Simulation summary

Crystal	Symmetry	Case	Theory	Remark	Result
Pb4Cd2O4BrCl3	P1, no. 1	biaxial ε∥ = -0.75%, (010) plane	rVV10	-	hole eff. mass (directional harmonic avg.) 1.197 mₑ; E_strained − E_unstrained 0.690 meV atom⁻¹; mean in-plane stress (negative in compression) -0.640 GPa
CdZn3O4	R-3m	-	DFT (PBEsol)	-	atomic volume 11 Å³ per atom
In3AlN3Sb	P3m1, no. 156	-	PET-OMat-S (machine-learned potential)	-	elastic tensor component C11 141.8 GPa; elastic tensor component C12 67.52 GPa; elastic tensor component C13 18.73 GPa; elastic tensor component C33 71.10 GPa; elastic tensor component C44 -4.86 GPa
TlGaSeTe	R3m	-	HSE06+D3(BJ)	-	atomic volume 29 Å³ per atom
LuVNO	P4/mmm	+4.5% biaxial strain in the (001) plane, other dimensions held	PBEsol+DMFT	-	calculated bandgap 1.4 eV
HfSnS3Se	Cm, no. 8	uniaxial [010] strain of -2.4%	r²SCAN+D3(BJ)	-	unit-cell parameter a 13.73 Å; unit-cell parameter b 3.579 Å; unit-cell edge length c 6.453 Å; calculated density 5.591 g/cm³; avg. NN distance rNN 2.545 Å; distance from selenium to the closest atom in its first coordination shell 2.673 Å
Cu2GaFeO4	P-6m2, no. 187	+2.25% shear, axes [1-100] and [0001]	BEEF-vdW	-	net spin moment 0.6 μ_B/atom
Y2BiTe	Imma, no. 74	-	TM	-	calculated bandgap 0.0 eV
Hf4B2GeZn	P-6m2, no. 187	-	hybrid DFT (HSE06)	-	calculated bandgap 0.0 eV
NpIr2	Fd-3m, no. 227	-	PBEsol+SOC	-	net spin moment 0.9 μ_B/atom
RhCu3Al6	P3m1, no. 156	-	hybrid DFT (HSE06)	-	electronic density of states near the Fermi level (within about 0.2 eV) 0.145 states/eV per atom
In5Ga3Se7S	P3m1, no. 156	(0001)-plane biaxial strain: +2.4%, cell clamped out of plane	MACE-MPA-0+D3(BJ) (machine-learned potential)	-	E_strained − E_unstrained 9.586 meV atom⁻¹; mean in-plane stress (negative in compression) 2.171 GPa
silver	Fm-3m, no. 225	biaxial ε∥ = +0.75%, (111) plane	LAK	-	electronic density of states near the Fermi level (within about 0.2 eV) 0.276 states/eV per atom; mean Fermi speed 14.42 10⁵ m/s
CuAu-ordered CuInS2	P-4m2	-	DFT (PBEsol)	-	arithmetic mean of the Voigt and Reuss shear moduli 26.38 GPa; E_VRH 70.97 GPa; elastic tensor component C11 124.2 GPa; elastic tensor component C12 41.66 GPa; elastic tensor component C13 64.95 GPa; elastic tensor component C33 96.63 GPa
Na2YBiTe4	P2/m	-	DFT (PBEsol)	-	Debye temperature ΘD from the average sound velocity 186.7 K
ordered MgSe0.125Te0.875	Fmm2, no. 42	biaxial ε∥ = -0.75%, (100) plane	DFT (PBEsol)	-	atomic volume 32 Å³ per atom
thiourea (CH4N2S)	Pnma	-	DD-RSH-CAM	-	calculated bandgap 6.3 eV
HfMn4Zn	F-43m, no. 216	-	DFT (PBEsol)	-	electronic density of states near the Fermi level (within about 0.2 eV) 1.164 states/eV per atom
barysilite-type Pb3Si2O7	-	-	hybrid DFT (HSE06)	-	calculated bandgap 3.5 eV
Ir4In3Sn3	P2/m, no. 10	-	PET-MAD-S 1.6 (machine-learned potential)	without LO-TO splitting	highest phonon wavenumber at q = 0 (without LO–TO splitting) 197 cm⁻¹
Ti2NbMoSe8	Cm	-	DFT (r2SCAN)	-	electronic density of states near the Fermi level (within about 0.4 eV) 0.455 states/eV per atom; spin polarization near the Fermi level 17.83 %; max. atomic spin moment ms 0.456 μB
AgZnCdTlS4	Aem2, no. 39	-	PET-OMat-S+D3(BJ) (machine-learned potential)	-	formation energy from the elements -0.5 eV per atom
TmMn2Ge2	I4/mmm, no. 139	-	PET-OMat-S (machine-learned potential)	-	atomic volume 16 Å³ per atom
Mn6ZnGeN2	P4/mmm, no. 123	-	MACE-MPA-0 (machine-learned potential)	-	arithmetic mean of the Voigt and Reuss shear moduli 69.43 GPa; E_VRH 175.9 GPa; elastic tensor component C11 221.5 GPa; elastic tensor component C12 70.81 GPa; elastic tensor component C13 77.36 GPa; elastic tensor component C33 236.6 GPa